Q: What does PBEsol ΔSCF on r2SCAN+rVV10 geometries give for a Cl atom (bonded to C, and to Cu of the surface; one of 2 alike) of intact adsorbed CCl4 on bare Cu(111) (coverage 1.14 per nm²) (remark: not checked against measurements; at best metastable, as a reacted form is lower)?
A: The core-level Cl 2p3/2 binding-energy shift (relative to Cl bonded to C in gaseous CCl4, after adding the adsorbate-free surface's work function) is -2.02 eV.

Q: What does harmonic transition-state theory on RPBE//rev-vdW-DF2 give for the reaction IrCp(CO)2* → IrCp(CO)* + CO* on Ir(111) precovered with 5.6 CO per nm² (cell cross-section 1.61 nm^2) (remark: may be too fast, as any rise to the separated fragments isn't counted)?
A: The log10 of the reaction probability per collision from the gas (300 °C, if the layer doesn't block it) is -14.2.

Task: estimate the HSE06 ΔSCF on r2SCAN geometries result for an O atom (neighbours Zn at 1.96 Å (which has 4 O), Zn at 2.00 Å (5 O), In at 2.14 Å (4 O), In at 2.42 Å (6 O)) in amorphous indium-zinc oxide (2:1 In:Zn) (quenched sample no. 7, free of defects) (remark: not checked against measurements; a learned potential made the glass).
Answer: core-level O 1s binding-energy shift (relative to its element's mean in the defect-free film) 0.00 eV

Task: estimate the r2SCAN+rVV10//rev-vdW-DF2 result for the gas–solid reaction 5 Mo(CO)6(g) + 3 SiHCl3(g) + 3 H2(g) → Mo5Si3(s) + 30 CO(g) + 9 HCl(g) (remark: this method missed its lab check, putting depositions too far uphill).
Answer: electronic reaction energy 30.08 eV, reaction free energy with each gas at 1 bar (200 °C) 9.31 eV, reaction free energy with each gas at 1 bar (300 °C) 5.34 eV and reaction free energy with each gas at 1 bar (400 °C) 1.42 eV

Task: estimate the RPBE//rev-vdW-DF2 result for adsorbed CH3 on CoSi(100) (mixed Co/Si termination, CH2CHCH2 precoverage 3.4 nm⁻²) (cell cross-section 1.17 nm^2) (remark: the same calculation in rev-vdW-DF2 missed its lab check on clean surfaces).
Answer: adsorption energy (negative if bound) -1.11 eV and change in adsorption energy from the clean surface (positive if weaker) 0.67 eV

Q: What does r2SCAN on HSE06 geometries give for La at the Zr position in ordered Hf0.5Zr0.5O2 in Pc (polar orthorhombic phase, Hf and Zr in alternate (001) planes, charge +1, spin 1, about C1 symmetry, nucleus: Hf with 7 O at 2.02 to 2.27 Å, 8.31 Å from the atom with the most spin) (remark: a lower, rearranged state exists; the defect's images may have set the spin's place)?
A: The net spin on the atom (in its Voronoi cell) is 0.007 electrons.

Q: What does r2SCAN+rVV10 give for the band of the Hf-N stretch of N bonded to two C and Hf (mixed with the N-C stretch of CH2 bonded to C and N; the 2nd highest in wavenumber of 3 such; one mode per cell) at the reacting site after the step O-H* + Hf(NEtMe)4 → O-Hf(NEtMe)3* + HNEtMe on α-cristobalite SiO2(101) with a single-silanol density of 4.9 nm⁻² (supercell cross-section 1.6 nm²) (remark: the product may have lower forms)?
A: The mean length of the stretching bonds is 2.038 Å, the Cartesian force constant between the bond's two atoms (along the bond) is 17.2 eV/Å² and the share of the named motion in the band is 34 %.

Task: estimate the r2SCAN result for an O atom (of a hydroxyl; neighbours Zn at 1.98 Å (which has 4 O), Zn at 2.01 Å (5 O), Zn at 2.14 Å (5 O); H at 0.968 Å; 0.97 Å from the defect) at interstitial H (charge -1; as a hydroxyl; nearest metals Zn at 2.2 Å, Zn at 2.3 Å, Zn at 2.4 Å, Zn at 2.4 Å and Zn at 2.5 Å) in amorphous indium-zinc oxide (1:5 In:Zn) (remark: not checked against measurements; a learned potential made the glass; metals trap two of the electrons, and in HSE06 such forms are almost never as stable as charge +1; includes a lasting rearrangement of the glass; without the cell's charged background, about 0.2 eV higher per unit of positive charge; with the core hole its sign may differ).
Answer: initial-state O 1s binding-energy shift (relative to its element's mean in the defect-free film) 0.27 eV and initial-state O 1s binding-energy shift (relative to the same atom without the defect) 0.47 eV

Task: estimate the LAK on r2SCAN geometries result for a Ga atom (bonded to 4 O; 3.89 Å from the defect) at an O vacancy holding two H (charge +2; as one H on metal and a hydroxyl; the missing O was bonded to 3 Ga; nearest metals Ga at 1.9 Å, Ga at 2.2 Å, Ga at 2.3 Å, In at 3.5 Å and Ga at 3.7 Å) in amorphous indium-gallium oxide (1:5 In:Ga) (remark: such values missed their lab check; a learned potential made the glass; the sign means little, as η is near 1).
Answer: quadrupole coupling C_Q of ⁷¹Ga 15.4 MHz

Q: What does LAK on r2SCAN geometries give for an O atom (bonded to 3 Ga at 1.87 to 1.95 Å) in amorphous gallium-zinc oxide (5:1 Ga:Zn) (quenched sample no. 5, free of defects) (remark: such values missed their lab check; a learned potential made the glass)?
A: The quadrupole coupling C_Q of ¹⁷O is 5.34 MHz.

Q: What does HSE06 give for an O vacancy defect next to an O vacancy defect in α-Al2O3 in R-3c (spin magnetic moments of 0 and 1 μB in charge states +2 and +1, respectively) (remark: such energies were too low in their lab check)?
A: The vertical emission energy if radiative (electron capture at charge +2) is 3.22 eV, the vertical photoionization energy (electron release from charge +1) is 5.48 eV, the vertical emission energy if radiative (hole capture at charge +1) is 2.63 eV and the vertical photoionization energy (hole release from charge +2) is 4.89 eV.

Task: estimate the r2SCAN result for migration of the Ir interstitial in TaN in P-62m (remark: not checked against measurements; may not be converged with the cell's size).
Answer: solution energy at the highest saddle (against bulk Ir) 11.00 eV